Relaxed structures from a DFT study of interstitial Ag in Ge4SeS3 (P-1)

They can include metastable forms and reference structures, such as a clean host or a free molecule. Learned potentials proposed many of the starting structures, and made any amorphous part.

A periodic cell (32 Ge, 24 S and 8 Se atoms), relaxed in r2SCAN+rVV10:
64
Lattice="2.3529 -11.3034 -0.0003 -11.5463 -0.0593 -0.0006 -3.515 2.8268 -10.6645" pbc="T T T"
Ge -6.851 -7.43 -9.423
Ge -1.078 -7.4 -9.423
Ge -10.292 -4.64 -9.366
Ge -4.519 -4.611 -9.366
Ge -8.027 -1.778 -9.423
Ge -2.254 -1.749 -9.422
Ge -11.468 1.011 -9.366
Ge -5.695 1.041 -9.366
S -9.225 -7.872 -9.084
S -3.452 -7.842 -9.084
S -12.684 -5.041 -9.074
S -6.911 -5.011 -9.074
S -10.402 -2.22 -9.084
S -4.629 -2.191 -9.084
S -13.86 0.611 -9.074
S -8.087 0.641 -9.074
S -9.757 -5.038 -7.008
S -3.984 -5.008 -7.008
S -10.934 0.614 -7.008
S -5.16 0.644 -7.008
Se -6.348 -7.803 -6.931
Se -0.575 -7.774 -6.931
Se -7.525 -2.152 -6.931
Se -1.751 -2.122 -6.931
Ge -9.609 -7.44 -6.713
Ge -3.836 -7.41 -6.712
Ge -7.384 -4.676 -6.702
Ge -1.611 -4.646 -6.702
Ge -10.786 -1.788 -6.712
Ge -5.012 -1.758 -6.712
Ge -8.561 0.976 -6.702
Ge -2.787 1.006 -6.702
Ge -9.921 -9.541 -3.964
Ge -4.148 -9.512 -3.963
Ge -7.696 -6.777 -3.953
Ge -1.923 -6.748 -3.953
Ge -11.097 -3.89 -3.963
Ge -5.324 -3.86 -3.963
Ge -8.873 -1.126 -3.953
Ge -3.099 -1.096 -3.953
S -7.548 -9.18 -3.657
S -1.775 -9.15 -3.657
Se -10.957 -6.414 -3.734
Se -5.184 -6.384 -3.734
S -8.724 -3.528 -3.657
S -2.951 -3.498 -3.657
Se -12.133 -0.762 -3.734
Se -6.36 -0.733 -3.734
S -4.621 -9.176 -1.592
S 1.152 -9.147 -1.591
S -8.08 -6.345 -1.582
S -2.307 -6.316 -1.581
S -5.798 -3.525 -1.591
S -0.025 -3.495 -1.591
S -9.256 -0.694 -1.582
S -3.483 -0.664 -1.581
Ge -7.013 -9.577 -1.3
Ge -1.24 -9.547 -1.299
Ge -8.19 -3.925 -1.299
Ge -2.417 -3.896 -1.299
Ge -10.454 -6.787 -1.243
Ge -4.681 -6.757 -1.243
Ge -11.631 -1.135 -1.243
Ge -5.858 -1.106 -1.243

A periodic cell (1 Ag, 32 Ge, 24 S and 8 Se atoms, charge +1), relaxed in r2SCAN+rVV10:
65
Lattice="2.3529 -11.3034 -0.0003 -11.5463 -0.0593 -0.0006 -3.515 2.8268 -10.6645" pbc="T T T"
Ge -1.103 -7.365 -9.594
Ge -5.72 1.061 -9.578
Ge -6.926 -7.356 -9.536
Ge -4.611 -4.55 -9.466
Ge -10.304 -4.65 -9.36
Ge -13.71 -1.931 -9.442
Ge -7.999 -1.793 -9.414
Ge -11.31 0.961 -9.406
S -3.499 -7.805 -9.193
S -13.689 0.497 -9.222
S -9.213 -7.914 -9.11
S -12.706 -5.044 -9.081
S -6.982 -4.948 -9.069
S -10.375 -2.232 -9.072
S -4.586 -2.174 -9.107
S -8.058 0.641 -9.105
S -4.969 0.522 -7.228
Se -0.447 -7.863 -7.122
S -4.048 -4.94 -7.069
Se -6.438 -7.764 -7.016
S -9.777 -5.058 -7.003
S -10.851 0.582 -7.018
Ge -4.067 -7.243 -6.911
Se -1.713 -2.17 -6.916
Se -7.501 -2.11 -6.915
Ge -2.56 0.889 -6.908
Ge -9.544 -7.455 -6.734
Ge -1.627 -4.703 -6.707
Ge -7.41 -4.64 -6.68
Ge -10.729 -1.83 -6.696
Ge -4.96 -1.827 -6.731
Ge -8.487 0.997 -6.736
Ag -2.536 -8.766 -5.739
Ge -11.083 -3.939 -3.965
Ge -5.32 -3.854 -3.961
Ge -8.845 -1.133 -3.951
Ge -3.062 -1.075 -3.951
Ge -9.935 -9.572 -3.949
Ge -7.721 -6.774 -3.936
Ge -1.993 -6.684 -3.75
Ge -4.286 -9.49 -3.722
Se -10.988 -6.472 -3.722
Se -5.187 -6.39 -3.744
S -2.941 -3.478 -3.664
Se -12.095 -0.791 -3.747
Se -6.337 -0.701 -3.713
S -7.571 -9.178 -3.648
S -8.709 -3.537 -3.65
S -1.894 -9.073 -3.342
S 1.205 -9.17 -1.55
S -8.074 -6.354 -1.572
S -5.781 -3.526 -1.592
S -0.022 -3.521 -1.604
S -9.239 -0.699 -1.589
S -3.444 -0.718 -1.551
S -4.742 -9.109 -1.4
S -2.375 -6.24 -1.417
Ge -7.116 -9.588 -1.265
Ge -8.173 -3.929 -1.299
Ge -2.427 -3.82 -1.292
Ge -11.594 -1.173 -1.264
Ge -10.449 -6.798 -1.239
Ge -4.788 -6.66 -1.203
Ge -5.837 -1.116 -1.234
Ge -1.112 -9.648 -1

A periodic cell (1 Ag, 32 Ge, 24 S and 8 Se atoms, charge +3), relaxed in r2SCAN+rVV10 with forces of up to 0.14 eV/Å left:
65
Lattice="2.3529 -11.3034 -0.0003 -11.5463 -0.0593 -0.0006 -3.515 2.8268 -10.6645" pbc="T T T"
Ge -1.872 -6.81 -10.09
Ag -14.566 2.39 -9.668
Ge -6.827 -7.46 -9.405
Ge -10.29 -4.698 -9.369
Ge -7.975 -1.809 -9.389
Ge -5.761 1.179 -9.369
Ge -4.608 -4.539 -9.332
Ge -2.194 -1.902 -9.347
S -3.782 -7.65 -9.095
S -6.973 -5.036 -9.052
S -12.804 -4.916 -9.122
S -10.356 -2.283 -9.059
S -4.6 -2.122 -9.058
Ge -11.254 0.876 -9.133
S -9.163 -8.013 -9.01
S -8.082 0.628 -9
S -13.6 0.396 -8.756
Se -0.584 -7.856 -7.249
S -9.82 -5.113 -7.009
S -5.201 0.703 -7.014
Se -6.365 -7.823 -6.883
S -4.118 -4.89 -6.945
Se -7.492 -2.186 -6.895
Se -1.689 -2.187 -6.839
S -10.804 0.509 -6.769
Ge -9.698 -7.504 -6.713
Ge -7.418 -4.732 -6.676
Ge -10.694 -1.968 -6.65
Ge -4.99 -1.716 -6.696
Ge -3.914 -7.264 -6.599
Ge -1.74 -4.7 -6.606
Ge -8.405 0.969 -6.582
Ge -2.908 1.062 -6.419
Ge -9.644 -9.651 -4.293
Ge -8.683 -1.235 -4.11
Ge -4.164 -9.513 -3.98
Ge -10.932 -3.939 -4.001
Ge -7.668 -6.749 -3.931
Ge -1.942 -6.631 -3.887
Ge -5.253 -3.842 -3.944
Ge -3.059 -1.068 -3.897
S -1.79 -9.054 -3.694
Se -10.93 -6.472 -3.733
Se -5.143 -6.38 -3.735
Se -6.236 -0.729 -3.729
S -7.431 -9.184 -3.646
S -8.575 -3.61 -3.648
S -2.868 -3.461 -3.614
Se -12.063 -0.79 -3.6
S -9.052 -0.765 -1.696
S -4.623 -9.171 -1.582
S -8.049 -6.382 -1.554
S -5.686 -3.54 -1.563
S 1.037 -9.019 -1.545
S -2.297 -6.263 -1.512
S 0.104 -3.515 -1.545
S -3.473 -0.577 -1.55
Ge -11.27 -1.284 -1.355
Ge -6.957 -9.656 -1.311
Ge -1.416 -9.469 -1.33
Ge -2.376 -3.841 -1.259
Ge -4.693 -6.726 -1.228
Ge -10.453 -6.624 -1.248
Ge -8.065 -3.959 -1.248
Ge -5.816 -1.119 -1.21

A periodic cell (1 Ag, 32 Ge, 24 S and 8 Se atoms, charge -1), relaxed in r2SCAN+rVV10 with forces of up to 0.14 eV/Å left:
65
Lattice="2.3529 -11.3034 -0.0003 -11.5463 -0.0593 -0.0006 -3.515 2.8268 -10.6645" pbc="T T T"
Ge -1.095 -7.368 -9.472
Ge -8.122 -1.783 -9.351
Ge -2.281 -1.753 -9.43
Ge -5.723 1.01 -9.353
Ge -6.728 -7.565 -9.3
Ge -4.441 -4.638 -9.331
Ge -11.459 0.986 -9.323
Ge -10.431 -4.516 -9.216
S -9.147 -7.891 -9.055
S -3.457 -7.853 -9.073
S -4.662 -2.21 -9.08
S -13.875 0.616 -9.061
S -12.767 -4.994 -9.03
S -10.503 -2.143 -8.963
S -8.135 0.642 -8.999
S -6.781 -5.147 -8.919
Se -0.566 -7.753 -6.97
S -3.979 -5.027 -6.964
S -5.173 0.63 -6.983
S -9.787 -5.016 -6.946
Se -7.542 -2.176 -6.906
Se -1.833 -2.09 -6.895
S -10.982 0.654 -6.936
Se -6.297 -7.851 -6.822
Ge -9.618 -7.444 -6.698
Ge -3.778 -7.44 -6.672
Ge -5.018 -1.781 -6.703
Ge -2.8 1.023 -6.69
Ge -7.417 -4.678 -6.562
Ge -1.638 -4.615 -6.614
Ge -10.896 -1.734 -6.575
Ge -8.584 0.932 -6.62
Ge -5.379 -3.796 -4.092
Ge -4.127 -9.494 -3.977
Ge -11.054 -3.891 -3.999
Ge -8.843 -1.141 -3.998
Ge -9.904 -9.53 -3.905
Ge -7.662 -6.732 -3.869
Ge -1.856 -6.69 -3.893
Ge -3.114 -1.042 -3.921
Se -10.856 -6.431 -3.838
S -8.668 -3.546 -3.774
Se -6.326 -0.758 -3.825
S -1.747 -9.122 -3.692
Se -5.122 -6.315 -3.743
S -2.999 -3.438 -3.685
Se -12.139 -0.762 -3.698
S -7.531 -9.163 -3.631
S -5.962 -3.459 -1.724
S -4.556 -9.539 -1.641
S 1.118 -9.104 -1.562
S -1.976 -6.352 -1.565
S -8.098 -6.294 -1.558
S 0.172 -3.548 -1.643
S -9.248 -0.789 -1.618
S -3.542 -0.622 -1.569
Ge -4.464 -5.633 -1.376
Ge -2.535 -3.959 -1.356
Ge -8.343 -3.87 -1.394
Ge -6.92 -9.678 -1.321
Ge -1.29 -9.48 -1.334
Ge 1.022 -6.648 -1.317
Ge -5.947 -0.964 -1.298
Ge -11.578 -1.278 -1.243
Ag -5.001 -7.648 -0.084

A periodic cell (1 Ag, 32 Ge, 24 S and 8 Se atoms, atomic moments summing to 0.6 μB), relaxed in r2SCAN+rVV10 with forces of up to 0.12 eV/Å left:
65
Lattice="2.3529 -11.3034 -0.0003 -11.5463 -0.0593 -0.0006 -3.515 2.8268 -10.6645" pbc="T T T"
Ge -6.771 -7.437 -9.368
Ge -1.087 -7.351 -9.391
Ge -2.199 -1.798 -9.37
Ge -8.093 -1.654 -9.36
Ge -4.471 -4.636 -9.289
Ge -11.343 0.879 -9.303
Ge -5.673 1.091 -9.332
Ge -10.389 -5.499 -9.17
S -6.88 -5.017 -9.064
S -4.599 -2.207 -9.078
S -13.767 0.566 -9.069
S -9.111 -7.865 -8.998
S -3.464 -7.826 -9.036
S -12.829 -5.032 -8.996
S -10.471 -1.778 -8.999
S -8.035 0.749 -9.014
S -5.108 0.632 -6.999
Se -6.326 -7.758 -6.872
Se -0.527 -7.805 -6.911
S -9.756 -5.088 -6.918
S -4.038 -4.988 -6.917
Se -7.536 -2.124 -6.912
Se -1.769 -2.115 -6.866
S -10.936 0.697 -6.9
Ge -3.822 -7.396 -6.651
Ge -7.36 -4.656 -6.72
Ge -5.009 -1.774 -6.721
Ge -2.723 0.98 -6.712
Ge -9.559 -7.503 -6.6
Ge -1.661 -4.645 -6.642
Ge -10.803 -1.74 -6.641
Ge -8.545 1.027 -6.645
Ge -4.004 -9.568 -4.083
Ge -7.637 -6.769 -4.126
Ge -9.906 -9.519 -3.953
Ge -1.86 -6.791 -4.047
Ge -5.313 -3.859 -3.975
Ge -11.172 -3.845 -3.964
Ge -8.87 -1.025 -4.01
Ge -3.082 -1.086 -3.942
Se -10.952 -6.386 -3.757
Se -5.137 -6.405 -3.8
Se -6.322 -0.765 -3.781
S -1.655 -9.187 -3.693
S -7.519 -9.139 -3.691
S -8.791 -3.424 -3.739
Se -12.11 -0.743 -3.725
S -2.951 -3.495 -3.629
S -8.217 -6.182 -1.765
S -4.509 -9.244 -1.703
S 1.205 -9.106 -1.572
S -2.225 -6.35 -1.631
S -5.87 -3.486 -1.629
S -0.03 -3.461 -1.574
S -9.229 -0.652 -1.614
S -3.465 -0.675 -1.575
Ge -6.935 -9.546 -1.365
Ge -4.512 -6.896 -1.414
Ge -8.304 -3.768 -1.417
Ge -1.197 -9.552 -1.298
Ge 1.023 -6.686 -1.257
Ge -2.421 -3.911 -1.27
Ge -5.864 -1.068 -1.266
Ge -11.611 -1.089 -1.223
Ag -6.469 -6.387 -0.001

A periodic cell (1 Ag, 32 Ge, 24 S and 8 Se atoms, charge +2, atomic moments summing to 0.7 μB), relaxed in r2SCAN+rVV10:
65
Lattice="2.3529 -11.3034 -0.0003 -11.5463 -0.0593 -0.0006 -3.515 2.8268 -10.6645" pbc="T T T"
Ge -12.636 -7.404 -9.648
Ge -6.921 -7.344 -9.54
Ge -4.614 -4.541 -9.486
Ge -5.684 1.021 -9.544
Ge -10.3 -4.646 -9.368
Ge -13.704 -1.936 -9.439
Ge -7.992 -1.806 -9.409
Ge -11.307 0.97 -9.403
S -3.465 -7.828 -9.232
S -13.676 0.494 -9.196
S -9.201 -7.907 -9.094
S -12.703 -5.053 -9.089
S -6.981 -4.96 -9.075
S -10.375 -2.229 -9.075
S -4.588 -2.172 -9.108
S -8.024 0.63 -9.088
Se -0.434 -7.882 -7.181
S -4.966 0.536 -7.19
S -4.043 -4.961 -7.085
Se -6.405 -7.774 -7.037
Ge -4.04 -7.254 -6.984
S -9.781 -5.051 -7.002
S -10.841 0.582 -7.028
Se -1.709 -2.183 -6.916
Se -7.499 -2.116 -6.91
Ge -2.554 0.878 -6.884
Ge -9.549 -7.434 -6.707
Ge -1.63 -4.715 -6.711
Ge -7.417 -4.643 -6.668
Ge -10.725 -1.837 -6.702
Ge -4.959 -1.833 -6.725
Ge -8.474 0.985 -6.728
Ag -2.508 -8.688 -5.718
Ge -9.941 -9.574 -3.95
Ge -11.093 -3.914 -3.963
Ge -5.322 -3.842 -3.963
Ge -8.863 -1.134 -3.96
Ge -3.069 -1.084 -3.96
Ge -7.728 -6.764 -3.923
Ge -4.258 -9.507 -3.761
Ge -2.001 -6.673 -3.742
Se -11.012 -6.454 -3.728
Se -5.205 -6.376 -3.718
S -8.715 -3.533 -3.653
S -2.94 -3.485 -3.661
Se -12.107 -0.784 -3.718
Se -6.359 -0.694 -3.696
S -7.573 -9.172 -3.608
S -1.896 -9.077 -3.328
S 1.176 -9.153 -1.56
S -8.105 -6.355 -1.572
S -5.783 -3.525 -1.587
S -0.024 -3.515 -1.59
S -9.245 -0.705 -1.585
S -3.445 -0.721 -1.553
S -4.764 -9.111 -1.457
S -2.404 -6.239 -1.425
Ge -7.105 -9.613 -1.26
Ge -8.18 -3.925 -1.297
Ge -2.435 -3.811 -1.287
Ge -10.483 -6.781 -1.246
Ge -4.814 -6.655 -1.196
Ge -11.591 -1.178 -1.246
Ge -5.829 -1.125 -1.208
Ge -1.118 -9.674 -0.993

A periodic cell (1 Ag, 32 Ge, 24 S and 8 Se atoms, charge +2, atomic moments summing to 0.7 μB), relaxed in r2SCAN+rVV10:
65
Lattice="2.3529 -11.3034 -0.0003 -11.5463 -0.0593 -0.0006 -3.515 2.8268 -10.6645" pbc="T T T"
Ge -6.988 -7.335 -9.572
Ge -7.988 -1.832 -9.558
Ge -5.709 1.116 -9.649
Ge -13.646 -1.865 -9.467
Ge -11.55 1.111 -9.517
Ge -1.101 -7.405 -9.444
Ge -10.27 -4.677 -9.368
Ge -4.447 -4.722 -9.396
S -8.102 0.639 -9.263
S -4.46 -2.302 -9.204
S -9.331 -7.814 -9.102
S -3.489 -7.842 -9.113
S -12.672 -5.051 -9.081
S -6.901 -4.963 -9.12
S -10.326 -2.236 -9.121
S -13.83 0.566 -9.115
S -5.001 0.503 -7.289
Se -7.372 -2.2 -7.072
S -10.989 0.628 -7.15
Se -6.445 -7.699 -7.047
S -3.963 -5.065 -7.013
S -9.761 -5.018 -7.005
Se -1.643 -2.139 -6.961
Ge -8.775 1.196 -7.02
Se -0.634 -7.792 -6.943
Ge -4.814 -1.902 -6.89
Ge -10.674 -1.792 -6.77
Ge -3.883 -7.471 -6.719
Ge -9.674 -7.422 -6.682
Ge -7.367 -4.708 -6.732
Ge -1.569 -4.683 -6.705
Ge -2.718 1.003 -6.734
Ag -6.953 0.19 -5.747
Ge -9.954 -9.529 -3.956
Ge -7.709 -6.752 -3.974
Ge -1.922 -6.746 -3.96
Ge -11.07 -3.885 -3.993
Ge -5.316 -3.832 -3.973
Ge -3.15 -1.092 -3.93
Se -5.186 -6.377 -3.771
Ge -8.889 -1.099 -3.834
Ge -4.168 -9.433 -3.713
S -7.574 -9.158 -3.665
Se -10.953 -6.411 -3.746
S -2.945 -3.482 -3.656
Se -12.181 -0.755 -3.717
S -1.801 -9.153 -3.595
S -8.71 -3.487 -3.633
Se -6.418 -0.709 -3.373
S 1.147 -9.14 -1.591
S -8.067 -6.351 -1.596
S -2.321 -6.312 -1.598
S -5.767 -3.588 -1.57
S -0.021 -3.488 -1.624
S -3.442 -0.665 -1.529
S -9.375 -0.641 -1.515
S -4.723 -9.09 -1.43
Ge -7.157 -9.501 -1.29
Ge -10.443 -6.774 -1.253
Ge -4.72 -6.65 -1.257
Ge -8.158 -3.943 -1.283
Ge -2.384 -3.915 -1.324
Ge -1.233 -9.539 -1.25
Ge -0.158 -1.097 -1.247
Ge -5.719 -1.241 -0.869

A periodic cell (1 Ag, 32 Ge, 24 S and 8 Se atoms, charge +2, atomic moments summing to 0.7 μB), relaxed in r2SCAN+rVV10 with forces of up to 0.17 eV/Å left:
65
Lattice="2.3529 -11.3034 -0.0003 -11.5463 -0.0593 -0.0006 -3.515 2.8268 -10.6645" pbc="T T T"
Ge -6.892 -7.4 -9.428
Ge -1.164 -7.396 -9.365
Ge -4.582 -4.613 -9.374
Ge -2.207 -1.949 -9.421
Ge -7.993 -1.783 -9.442
Ge -10.293 -4.697 -9.342
Ge -11.308 0.978 -9.316
Ge -5.85 1.248 -9.206
S -9.24 -7.925 -9.059
S -12.711 -5.07 -9.055
S -6.977 -4.979 -9.068
S -10.363 -2.255 -9.111
S -4.605 -2.169 -9.133
S -13.736 0.474 -9.088
S -8.113 0.684 -9.03
S -3.552 -7.722 -8.934
S -9.788 -5.076 -6.983
S -4.066 -4.917 -6.983
S -10.919 0.553 -6.96
S -5.164 0.656 -7.024
Se -6.44 -7.764 -6.903
Se -0.604 -7.767 -6.917
Se -7.526 -2.127 -6.948
Se -1.707 -2.134 -6.914
Ge -5.004 -1.792 -6.773
Ge -9.619 -7.482 -6.676
Ge -7.409 -4.669 -6.689
Ge -1.675 -4.663 -6.659
Ge -10.709 -1.864 -6.737
Ge -8.581 1.028 -6.619
Ge -2.84 1.072 -6.618
Ge -3.973 -7.289 -6.548
Ge -2.995 -1.173 -4.313
Ge -4.338 -9.447 -3.962
Ge -7.755 -6.819 -3.963
Ge -1.996 -6.624 -4.014
Ge -10.958 -3.955 -4.018
Ge -5.284 -3.826 -3.982
Ge -8.934 -1.223 -4.038
Ge -10.004 -9.635 -3.934
S -1.942 -9.032 -3.789
Se -10.985 -6.476 -3.768
Se -6.497 -0.682 -3.775
Se -5.23 -6.357 -3.747
S -8.592 -3.601 -3.722
S -2.881 -3.504 -3.705
S -7.626 -9.237 -3.633
Se -12.208 -0.809 -3.492
S -3.818 -0.464 -1.946
S 0.987 -9.155 -1.618
S -4.725 -9.119 -1.574
S -8.104 -6.411 -1.591
S -2.344 -6.291 -1.601
S 0.233 -3.77 -1.567
S -5.755 -3.493 -1.611
S -9.116 -0.749 -1.579
Ge -1.459 -9.391 -1.464
Ge -7.101 -9.586 -1.278
Ge 1.039 -6.738 -1.257
Ge -8.133 -3.995 -1.345
Ge -2.288 -3.893 -1.344
Ge -6.029 -1.096 -1.277
Ge -4.739 -6.686 -1.248
Ag -1.704 -0.981 -0.983
Ge -10.948 -1.7 -0.598

A periodic cell (1 Ag, 32 Ge, 24 S and 8 Se atoms, charge +1), relaxed in r2SCAN+rVV10:
65
Lattice="2.3529 -11.3034 -0.0003 -11.5463 -0.0593 -0.0006 -3.515 2.8268 -10.6645" pbc="T T T"
Ge -1.086 -7.423 -9.584
Ge -10.311 -4.606 -9.58
Ge -2.395 -1.651 -9.554
Ge -4.612 -4.516 -9.51
Ge -6.703 -7.509 -9.446
Ge -8.043 -1.798 -9.417
Ge -11.41 0.894 -9.378
Ge -5.681 1.014 -9.354
S -9.076 -7.991 -9.207
S -12.727 -5.029 -9.214
S -3.421 -7.853 -9.111
S -6.9 -5.069 -9.119
S -10.427 -2.232 -9.092
S -4.738 -2.118 -9.082
S -8.079 0.619 -9.063
S -13.856 0.659 -9.09
S -9.599 -5.183 -7.235
Se -0.44 -7.84 -7.09
S -4.086 -4.976 -7.121
Ge -1.868 -4.423 -6.954
Se -1.847 -2.012 -7.024
S -10.911 0.546 -6.996
S -5.168 0.668 -6.986
Se -6.263 -7.829 -6.927
Ge -9.43 -7.599 -6.888
Se -7.576 -2.181 -6.918
Ge -3.753 -7.392 -6.751
Ge -7.296 -4.701 -6.743
Ge -10.827 -1.86 -6.709
Ge -5.07 -1.738 -6.677
Ge -8.52 0.934 -6.688
Ge -2.777 0.977 -6.705
Ag -11.595 -5.559 -5.766
Ge -4.112 -9.521 -3.963
Ge -3.113 -1.088 -3.951
Ge -9.914 -9.527 -3.94
Ge -7.719 -6.789 -3.924
Ge -5.341 -3.868 -3.94
Ge -8.869 -1.163 -3.947
Ge -1.941 -6.728 -3.794
Se -12.143 -0.77 -3.754
S -7.532 -9.188 -3.669
Se -5.201 -6.394 -3.74
Ge -11.1 -3.848 -3.72
S -2.958 -3.494 -3.658
Se -6.36 -0.749 -3.727
S -1.739 -9.136 -3.63
S -8.721 -3.565 -3.588
Se -10.986 -6.412 -3.384
S -4.61 -9.18 -1.608
S -5.779 -3.528 -1.567
S -9.276 -0.712 -1.594
S -3.476 -0.684 -1.577
S 1.195 -9.223 -1.539
S -7.995 -6.372 -1.518
S -2.393 -6.279 -1.456
S -0.093 -3.43 -1.41
Ge -6.987 -9.604 -1.331
Ge -1.213 -9.572 -1.285
Ge -2.526 -3.84 -1.269
Ge -4.755 -6.768 -1.238
Ge -8.157 -3.948 -1.243
Ge -11.666 -1.056 -1.247
Ge -5.848 -1.108 -1.237
Ge -10.296 -6.905 -0.879

A periodic cell (1 Ag, 32 Ge, 24 S and 8 Se atoms, charge +1), relaxed in r2SCAN+rVV10 with forces of up to 0.16 eV/Å left:
65
Lattice="2.3529 -11.3034 -0.0003 -11.5463 -0.0593 -0.0006 -3.515 2.8268 -10.6645" pbc="T T T"
Ge -4.664 -4.52 -9.644
Ge -12.566 -7.542 -9.504
Ge -6.887 -7.411 -9.474
Ge -2.295 -1.72 -9.491
Ge -10.225 -4.618 -9.441
Ge -8.07 -1.739 -9.447
Ge -11.496 1.023 -9.408
Ge -5.71 0.996 -9.399
S -3.425 -7.88 -9.256
S -12.625 -5.089 -9.304
S -7 -4.985 -9.159
S -4.684 -2.125 -9.158
S -9.255 -7.859 -9.139
S -10.432 -2.204 -9.124
S -13.89 0.623 -9.126
S -8.109 0.669 -9.1
S -3.961 -5.012 -7.313
S -9.781 -5.035 -7.063
S -10.962 0.622 -7.056
Se -6.364 -7.752 -6.989
Se -0.596 -7.767 -6.971
Ge -1.519 -4.621 -6.997
Se -7.566 -2.121 -6.964
Se -1.784 -2.13 -7.008
S -5.186 0.65 -7.039
Ge -3.838 -7.403 -6.916
Ge -9.623 -7.439 -6.773
Ge -7.399 -4.648 -6.77
Ge -10.814 -1.781 -6.761
Ge -5.057 -1.758 -6.759
Ge -2.802 1.012 -6.754
Ge -8.59 1.024 -6.738
Ag -3.036 -5.335 -4.94
Ge -9.905 -9.576 -4.022
Ge -4.123 -9.462 -4.006
Ge -7.748 -6.756 -3.973
Ge -11.165 -3.934 -3.979
Ge -8.937 -1.088 -4.005
Ge -3.157 -1.016 -3.966
Ge -1.655 -6.938 -3.755
Ge -5.542 -3.75 -3.832
Se -12.162 -0.807 -3.796
Se -6.404 -0.691 -3.788
S -7.534 -9.157 -3.713
Se -10.831 -6.475 -3.678
Se -5.273 -6.304 -3.666
S -8.811 -3.5 -3.685
S -1.704 -9.232 -3.608
S -3.161 -3.36 -3.458
S -4.619 -9.163 -1.64
S 1.23 -9.225 -1.624
S -8.053 -6.311 -1.585
S -0.054 -3.501 -1.607
S -9.297 -0.679 -1.634
S -3.527 -0.692 -1.587
S -2.259 -6.364 -1.498
S -5.964 -3.429 -1.509
Ge -7.019 -9.559 -1.357
Ge -8.332 -3.885 -1.299
Ge -11.673 -1.124 -1.297
Ge -5.951 -1.002 -1.269
Ge -1.141 -9.625 -1.194
Ge -10.347 -6.875 -1.151
Ge -4.675 -6.774 -1.194
Ge -2.382 -3.926 -1.104

A periodic cell (1 Ag, 32 Ge, 24 S and 8 Se atoms, atomic moments summing to 0.5 μB), relaxed in r2SCAN+rVV10:
65
Lattice="2.3529 -11.3034 -0.0003 -11.5463 -0.0593 -0.0006 -3.515 2.8268 -10.6645" pbc="T T T"
Ge -6.888 -7.41 -9.666
Ge -8.071 -1.73 -9.51
Ge -12.517 -7.505 -9.447
Ge -10.374 -4.588 -9.441
Ge -4.502 -4.622 -9.386
Ge -2.228 -1.772 -9.383
Ge -5.622 0.978 -9.356
Ge -11.43 1.001 -9.349
S -6.945 -4.977 -9.219
S -9.208 -7.872 -9.094
S -3.322 -7.911 -9.116
S -12.717 -5.073 -9.108
S -10.444 -2.171 -9.074
S -4.608 -2.214 -9.052
S -13.825 0.584 -9.052
S -8.05 0.646 -9.091
Se -6.211 -7.887 -7.155
S -9.859 -4.984 -7.068
S -3.957 -5.099 -7.026
Ge -7.584 -4.485 -6.975
Se -7.564 -2.052 -6.957
S -10.915 0.632 -6.981
S -5.118 0.602 -6.981
Se -0.499 -7.789 -6.932
Se -1.753 -2.15 -6.886
Ge -3.715 -7.514 -6.773
Ge -9.549 -7.409 -6.728
Ge -1.59 -4.695 -6.706
Ge -10.787 -1.774 -6.68
Ge -4.997 -1.802 -6.677
Ge -8.523 0.95 -6.714
Ge -2.732 0.981 -6.673
Ag -6.488 -5.936 -5.395
Ge -9.986 -9.594 -3.913
Ge -4.209 -9.525 -3.93
Ge -2.053 -6.683 -3.944
Ge -11.063 -3.91 -3.905
Ge -5.175 -3.931 -3.852
Ge -8.858 -1.119 -3.909
Ge -3.049 -1.133 -3.92
Ge -8.181 -6.814 -3.757
S -1.86 -9.098 -3.689
Se -10.872 -6.449 -3.697
Se -12.104 -0.8 -3.69
Se -6.344 -0.771 -3.734
S -7.643 -9.14 -3.606
S -8.688 -3.504 -3.615
S -2.814 -3.494 -3.577
Se -4.787 -6.449 -3.549
S -3.49 -0.655 -1.576
S -4.64 -9.237 -1.523
S 1.081 -9.161 -1.549
S -2.181 -6.349 -1.494
S -5.753 -3.547 -1.51
S 0.064 -3.529 -1.527
S -9.243 -0.692 -1.543
S -8.065 -6.333 -1.45
Ge -7.043 -9.585 -1.255
Ge -1.308 -9.532 -1.334
Ge -8.175 -3.893 -1.25
Ge -5.844 -1.125 -1.252
Ge 1.032 -6.741 -1.157
Ge -2.327 -3.941 -1.22
Ge -11.6 -1.173 -1.191
Ge -4.577 -6.807 -1.027

A periodic cell (1 Ag, 32 Ge, 24 S and 8 Se atoms, atomic moments summing to 0.5 μB), relaxed in r2SCAN+rVV10:
65
Lattice="2.3529 -11.3034 -0.0003 -11.5463 -0.0593 -0.0006 -3.515 2.8268 -10.6645" pbc="T T T"
Ge -10.269 -4.619 -9.56
Ge -6.835 -7.456 -9.493
Ge -1.086 -7.455 -9.53
Ge -2.289 -1.764 -9.465
Ge -4.559 -4.609 -9.438
Ge -8.012 -1.828 -9.383
Ge -11.466 0.982 -9.427
Ge -5.646 1.023 -9.314
S -9.21 -7.899 -9.167
S -12.671 -5.077 -9.163
S -3.448 -7.846 -9.109
S -6.962 -5.039 -9.15
S -10.411 -2.23 -9.109
S -4.678 -2.17 -9.13
S -13.869 0.632 -9.145
S -8.041 0.592 -9.064
S -9.758 -5.118 -7.14
S -4.332 -5.017 -7.07
S -10.933 0.597 -7.058
Se -6.375 -7.87 -6.989
Se -0.524 -7.805 -6.998
Se -1.822 -1.972 -6.966
S -5.101 0.589 -6.976
Ge -12.17 -5.337 -6.884
Se -7.513 -2.228 -6.903
Ge -9.51 -7.509 -6.807
Ge -3.884 -7.347 -6.754
Ge -7.045 -4.748 -6.738
Ge -10.868 -1.8 -6.73
Ge -5.025 -1.808 -6.723
Ge -2.67 0.715 -6.745
Ge -8.565 0.93 -6.727
Ag -2.427 -4.291 -5.498
Ge -9.955 -9.533 -3.981
Ge -4.179 -9.485 -4.004
Ge -7.739 -6.773 -3.973
Ge -1.975 -6.709 -3.984
Ge -11.146 -3.866 -3.955
Ge -8.947 -1.144 -3.984
Ge -5.534 -3.785 -3.872
Ge -3.234 -0.951 -3.901
Se -10.99 -6.401 -3.833
Se -5.23 -6.337 -3.767
Se -12.222 -0.758 -3.753
Se -6.426 -0.718 -3.753
S -7.572 -9.182 -3.69
S -1.804 -9.129 -3.697
S -8.763 -3.537 -3.636
S -3.196 -3.312 -3.41
S -4.658 -9.158 -1.635
S 1.095 -9.12 -1.617
S -8.145 -6.354 -1.587
S -2.347 -6.307 -1.603
S -0.079 -3.49 -1.581
S -9.33 -0.7 -1.612
S -3.588 -0.577 -1.559
S -5.939 -3.48 -1.524
Ge -7.055 -9.584 -1.342
Ge -1.318 -9.469 -1.321
Ge -4.73 -6.739 -1.284
Ge 1.018 -6.705 -1.312
Ge -8.306 -3.916 -1.26
Ge -0.164 -1.066 -1.262
Ge -5.976 -1.041 -1.247
Ge -2.411 -3.939 -1.063
